Calculated properties

According to r2SCAN+D3(BJ), monoclinic Ga2In2Se3Te (space group #8) has an atomic volume of 28 Å^3/atom.
According to DFT-r2SCAN, hexagonal yttrium gold zinc silicide (Y2AuZnSi2) (space group #187) (remark: without LO-TO splitting) has a highest optical phonon frequency at Γ of 351 cm^-1.